Simulation summary

formula, method, remark, solute segregation energy from the preferred site in bulk ruthenium (negative for binding) [eV]
F transport along the (10-12)/[1-210] symmetric tilt grain boundary in hexagonal close-packed Ru, RPBE, the same calculation in r2SCAN missed its lab check, -1.03